Computed values

compound	symmetry	theory	remark	net magnetic moment [μB/atom]	experiment
Ti<sub>3</sub>Zn<sub>2</sub>O	P4<sub>1</sub>32, No. 213	PBEsol	-	0.00	-
Ca<sub>4</sub>GdO(BO<sub>3</sub>)<sub>3</sub>	Cm, No. 8	HSE06	-	0.00	-
BaSn<sub>3</sub>	P6<sub>3</sub>/mmc, No. 194	r2SCAN	-	0.00	-
hcp Co	-	r2SCAN	-	1.75	saturation moment per atom 1.715 μB (hcp, 0 K)
Sc<sub>5</sub>N<sub>4</sub>	R-3m, No. 166	r2SCAN+rVV10	-	0.00	-
AgZr7O16	P1	PBE0	the magnetic order is undecided	0.04	-
Sn<sub>3</sub>Te	P4/mmm, No. 123	r2SCAN+rVV10	-	0.00	-
Zn<sub>2</sub>Ga<sub>2</sub>O<sub>5</sub>	Pbca, No. 61	r2SCAN	-	0.00	-
Ta<sub>6</sub>CN	P-31c, No. 163	r2SCAN	-	0.00	-
CaRhSn<sub>2</sub>	Cmcm, No. 63	r2SCAN	-	0.00	-
telluropalladinite (Pd<sub>9</sub>Te<sub>4</sub>)	-	r2SCAN	-	0.00	-
BaCdSbF	P4/nmm, No. 129	r2SCAN+rVV10	-	0.00	-
NbFeAl	Amm2, No. 38	r2SCAN	-	0.32	-
Rb2ZnGeTe4	I-42m	r2SCAN	-	0.00	-
Pd<sub>8</sub>Sn<sub>2</sub>As	P4/mmm, No. 123	r2SCAN	-	0.00	-
La<sub>24</sub>Ga<sub>7</sub>VO<sub>48</sub>	Cm, No. 8	r2SCANh	the magnetic order is undecided	0.03	-
BiAlO<sub>3</sub>	Pcca, No. 54	r2SCAN	-	0.00	-
Nb<sub>2</sub>Fe<sub>3</sub>Co	P6<sub>3</sub>/mmc, No. 194	r2SCAN	-	1.48	-
La<sub>3</sub>Hg	Pm-3m, No. 221	r2SCAN	-	0.00	-
Sc3AuN	Imma	r2SCAN	-	0.00	-
NaBiSeS	C2/m, No. 12	r2SCAN+rVV10	-	0.00	-
BaZn<sub>2</sub>O<sub>3</sub>	Pna2<sub>1</sub>, No. 33	r2SCAN	-	0.00	-
Re2Al	I4/mmm	r2SCAN	-	0.00	-
Tm3Pt4	R-3	r2SCAN	4f moments left out	0.00	-
Zr<sub>4</sub>Rh<sub>2</sub>O	Fd-3m, No. 227	r2SCAN	-	0.00	-
TlYTe<sub>2</sub>	R-3m, No. 166	r2SCAN+rVV10	-	0.00	-
VRu<sub>15</sub>B<sub>24</sub>	P3m1, No. 156	r2SCAN	the magnetic order is undecided	0.01	-
BaGd<sub>2</sub>NiO<sub>5</sub>	Immm, No. 71	r2SCAN+U	-	0.00	-
Sr4Fe3O10	I4/mmm	r2SCAN+U	the magnetic order is undecided	0.71	-
Bi<sub>3</sub>ScO<sub>6</sub>	Ia-3, No. 206	r2SCAN	-	0.00	-
BaC<sub>2</sub>O<sub>4</sub>·H<sub>2</sub>O	C2/m, No. 12	HSE06	-	0.00	-
RbVN<sub>2</sub>	I-42d, No. 122	r2SCAN+rVV10	-	0.00	-